First-principles data

| crystal | case | functional | remark | ΔH(298 K) of reaction [eV] |
|---|---|---|---|---|
| reaction Ru(hfac)2(CO)2(g) + 18 H2O(g) → Ru(s) + 12 CO2(g) + 13 H2(g) + 12 HF(g) | hfac: hexafluoroacetylacetonate | ωB97M(2) with measured sublimation enthalpies | the same calculation in ωB97M-V missed its lab check | -0.64 |
| reaction WBr5(g) + 15/17 (CH3)3CNH2(g) → W(s) + 20/17 CH3CCH(g) + 0.4412 N2(g) + 5 HBr(g) | - | ωB97M-V with measured sublimation enthalpies | this method missed its lab check | 3.40 |